Simulation summary

r2SCAN+rVV10 run on tetragonal PdThN [P4/nmm, #129] finished: magnetization M = 0.00 μB/atom
r2SCAN+D4 run on orthorhombic Zn₂Ge₂As₃P [Fmm2, #42] finished: calculated density = 5.12 g/cm^3, energy relative to the most stable decomposition products = 30 meV per atom
r2SCAN+rVV10 run on cubic AuAlSi [F4̄3m, #216] finished: ⟨σ_abs⟩/V over the 700–1350 nm band for a small sphere in H₂O = 7.1 μm² per μm³, ⟨σ_abs⟩/V over the 400–700 nm band for a small sphere in H₂O = 9.4 μm² per μm³
hybrid DFT (HSE06) run on monoclinic NaGeNbO₅ [P2₁/c, #14] finished: calculated minimum direct band gap = 4.87 eV